Calculations on a substitutional Sc impurity at the Si site adjacent to a substitutional F impurity at the C site (Sc_{Si}–F_{C}) in 4H-carborundum (4H polytype, charge -1, C1 symmetry, atom: the defect's F, with 1 Si and 1 Sc as neighbours) with PBEsol at r²SCAN's lattice yield a highest local vibrational mode (LVM) frequency with only this atom allowed to move of 672 cm-1.